DFT results

Crystal, Symmetry, Case, Method, Remark, Result
TiVO4(010) surface, "P21/m, No. 11", thickness t = 7.3 Å, HISS, -, theoretical band gap E_g 3.4 eV
SrY2S3, "P-3m1, No. 164", -, DFT-HSE06, -, density of states N(E) averaged over approximately E_F ± 0.2 eV 0.268 states/eV per atom
LuGe2TaO8, "I-4, No. 82", "neutral oxygen monovacancy (site 2 of 2), supercell of 24 atoms", DFT-r2SCAN, -, theoretical maximum bandgap in the neighbourhood of the Fermi energy 2.664 eV; theoretical electronic gap between occupied and empty levels 2.664 eV
Ba4Cd2As3P, "Cm, No. 8", -, PBEsol+D3(BJ), doubtful: it includes the strain energy of another functional's geometry, energy relative to the composition-weighted average of Ba2CdAs2 and Ba2CdP2 in their Ibam forms 1.235 meV per atom
CsRb3Gd4Se8, R-3m, -, DFT-PBEsol, -, cell volume per atom 31 Å³ per atom
Ca2MgZn4Ge3, P-4m2, "In substituting for Mg, 1 in 4", BEEF-vdW, -, density of states N(E) averaged over approximately E_F ± 0.4 eV 0.212 states/eV per atom
SrCu2Se2, "P-3m1, No. 164", -, DFT-r2SCAN, -, cell volume per atom 21 Å³ per atom
Cu2HgGeS2Se2, C2, "I substituting for Se, 1 in 8", vdW-DF3-opt2, doubtful: it includes the strain energy of another functional's geometry, ΔE_sub 0.5 eV